DFT results

| Crystal | Space group | System | Theory | Result |
|---|---|---|---|---|
| Au1 In1 Mg2 | Pmm2, #25 | (010) biaxial strain, ε = +1% | WC | electronic DOS in a window of about ±0.2 eV centered on the Fermi energy 0.328 states/eV per atom; average electron speed at the Fermi level 10.14 10⁵ m/s |
| mercuric bromide (HgBr2) | - | two-dimensional structure | GGA-PBEsol | VBM depth below vacuum 7.0 eV |
| W4Mo3 | C2/m | -0.75% uniaxial strain along [001] | GGA-PBEsol | average volume per atom 16 Å³ per atom |
| ferric titanate (Fe2TiO5) | Cmc2_1, #36 | ε_[100] = -1.5%, uniaxial | GGA-PBE | magnetization M 0.0 μB/atom |
| Au1 Mn1 Sb1 | P4/nmm, #129 | - | PET-OMat-S (machine-learned potential) | formation energy 0.2 eV per atom |
| Cr1 Fe1 O3 | R3c, #161 | - | vdW-DF-cx | magnetization M 0.0 μB/atom |
| ordered W0.5Mo0.5O3 | P2_1/c, #14 | - | GGA-PBEsol | ρ 5.883 g/cc; mean nearest-neighbour distance 1.897 angstrom; a-axis length 5.281 angstrom; b 5.375 angstrom; unit cell dimension c 9.151 angstrom; conventional-cell β 125.2 deg |
| ordered Ga0.8Al0.2N | R3m, #160 | strained +2.25% in shear between [1-100] and [0001] | GFN1-xTB (tight binding) | strain energy per atom 0.963 meV/atom; shear stress τ 1.070 GPa |